{"compound": "the reaction MoCp(CO)3* → Mo(CO)3* + (Cp)* on Mo(110)", "method": "harmonic transition-state theory on optB88-vdW//rev-vdW-DF2", "remark": "the same calculation in rev-vdW-DF2 missed its lab check on barriers; DFT didn't follow the whole path", "log10(k1/s⁻¹), forward step, T = 200 °C": -13.4, "log10(k1/s⁻¹), forward step, T = 300 °C": -8.8, "log10(k1/s⁻¹), forward step, T = 400 °C": -5.6, "log10 of the reverse rate coefficient in s⁻¹ per surface site at 300 °C, for unit coverages of the reacting species": -6.1}
{"compound": "H₂* → 2 H* on EtCp/Ru(0001) at 1.3 EtCp nm⁻²", "system": "1.59 nm² surface supercell", "method": "harmonic transition-state theory on RPBE//rev-vdW-DF2", "remark": "an adsorbed state may be short-lived", "log10(k1/s⁻¹), forward step, T = 200 °C": 11.5, "log10(k1/s⁻¹), forward step, T = 300 °C": 11.9, "log10(k1/s⁻¹), forward step, T = 400 °C": 12.1}
{"compound": "surface step HCOOH* + F* → HCOO* + HF* on the (111) face of iridium", "method": "harmonic transition-state theory on RPBE//rev-vdW-DF2", "remark": "a lower minimum lies just before the saddle", "log10 of the forward rate constant in s⁻¹ at 200 °C, per site at unit coverages": 13.0, "log10 of the forward rate constant in s⁻¹ at 300 °C, per site at unit coverages": 12.9, "log10 of the forward rate constant in s⁻¹ at 400 °C, per site at unit coverages": 12.7}
{"compound": "H loss from SiH₄* to give SiH₃* and H* on the Si-terminated (112) facet of tetragonal-phase MoSi₂ already carrying 14.5 F adatoms per nm²", "system": "1.24 nm² surface supercell", "method": "harmonic transition-state theory on optB88-vdW//rev-vdW-DF2", "remark": "the same calculation in rev-vdW-DF2 missed its lab check on clean surfaces' barriers; the surface itself rearranges; the layer has a lower arrangement that the search missed; the barrier may be too high, as the path starts above the reactants' lowest state; the saddle has no imaginary mode on a rigid slab; the layer rearranges into a higher form than its reference, and a lower one may exist; may include a further rebuilding of the surface", "log10(k1/s⁻¹), forward step, T = 200 °C": -3.7, "log10(k1/s⁻¹), forward step, T = 300 °C": -1.2, "log10(k1/s⁻¹), forward step, T = 400 °C": 0.5}
{"compound": "cyclo[C(CHCH₃)CHCHCHCH]* → cyclo[C(CHCH₂)CHCHCHCH]* + H* on Rh(111)", "method": "harmonic transition-state theory on optB88-vdW//rev-vdW-DF2", "remark": "the same calculation in rev-vdW-DF2 missed its lab check on barriers", "log10(k1/s⁻¹), forward step, T = 200 °C": 6.2, "log10(k1/s⁻¹), forward step, T = 300 °C": 7.4, "log10(k1/s⁻¹), forward step, T = 400 °C": 8.2, "log10 of the reverse rate coefficient in s⁻¹ per surface site at 300 °C, for unit coverages of the reacting species": 6.4, "log10 of the reactive uptake coefficient per gas-surface collision at T = 300 °C": 0.0}
{"compound": "CH₂NH₂* dissociation to CHNH₂* + H* at the (0001) surface of cobalt", "method": "harmonic transition-state theory on RPBE//rev-vdW-DF2", "log10(k1/s⁻¹), forward step, T = 200 °C": 7.1, "log10(k1/s⁻¹), forward step, T = 300 °C": 8.1, "log10(k1/s⁻¹), forward step, T = 400 °C": 8.8, "log10 of the reverse rate coefficient in s⁻¹ per surface site at 300 °C, for unit coverages of the reacting species": 8.1}
{"compound": "dissociation of adsorbed MoO₂(NH) into adsorbed MoO(NH) and O on Mo/N-terminated β-Mo₂N(001)", "method": "harmonic transition-state theory on r²SCAN+rVV10//rev-vdW-DF2", "remark": "the same calculation in rev-vdW-DF2 missed its lab check on barriers; the saddle has no imaginary mode on a rigid slab", "log10(k1/s⁻¹), forward step, T = 200 °C": 3.1, "log10(k1/s⁻¹), forward step, T = 300 °C": 4.8, "log10(k1/s⁻¹), forward step, T = 400 °C": 6.1, "log10 of the reverse rate coefficient in s⁻¹ per surface site at 300 °C, for unit coverages of the reacting species": 6.6}